DFT results

Formula  Symmetry  System  experiment  Method  Remark  Result
NbWSe4  P-6m2  Cl atom occupying a Se lattice site (next to 3 Nb), on 1 of 16 sublattice sites  -  PBE+D3(BJ)  -  lattice constant a 3.337 Å; lattice constant c 12.70 Å; mean distance from the doped site to its 3 nearest neighbours 2.551 Å; change in volume per atom -0.343 %
WMoS3Se  P3m1  Nb substituting for W, 1 in 4  -  PBE+D3(BJ)  -  substitution energy -0.82 eV
PtCu4Al2  R3m  Cd atom occupying a Cu lattice site (next to 3 Al, 6 Cu and 3 Pt), 6.25% Cd doping  -  DFT (PBEsol)  -  density of states within about 0.4 eV of the Fermi level 0.340 states/eV per atom
In5NP3As  Imm2  -  -  PET-OMat-S (machine-learned potential)  -  bulk modulus 63 GPa
In2TeSe  -  Br substituting for Te in a sheet, 1 in 9  -  DFT (PBEsol)  doubtful  work function 3.72 eV
(0 0 1) rock-salt lead telluride surface  Fm-3m  t_film = 13.1 Å  PbTe (Fm-3m): electron affinity = 4.6 eV  HSE06@PBE  -  electron affinity 3.36 eV
GaSc2AlO6  R3  -  -  DFT (PBEsol)  -  energy of formation -3.06 eV/atom
BaSrZr2O6  I-42m  -  -  HSEsol  -  calculated widest gap near the Fermi level 4.960 eV; calculated gap between filled and empty levels 4.960 eV
GeSb2STe3  R3m  neutral S vacancy, 28-atom cell  -  DFT-LDA  -  calculated gap between filled and empty levels 0.000 eV
(11-20) wurtzite zinc selenide surface  P6_3mc  t_film = 8.1 Å  ZnSe (F-43m): surface energy = 0.6 J/m² ((110) face, fracture energy, fracture experiments)  DFT (PBEsol)  doubtful: it includes the strain energy of another functional's geometry  surface energy 0.42 J/m2
iron monoaluminide (FeAl)  Pm-3m  (1 1 0) surface, t_film = 10.2 Å  -  DFT (PBE)  -  density of states within about 0.2 eV of the Fermi level 1.020 states/eV per atom; spin polarisation near the Fermi level -53.84 %; largest spin moment on one atom 1.966 μB
YPtGa3  I-4m2  neutral Ga vacancy (4-fold site), 25-atom supercell  -  r2SCAN meta-GGA  -  mean outward shift of the defect site's first shell of neighbours -0.592 Å; largest shift of a host atom 0.595 Å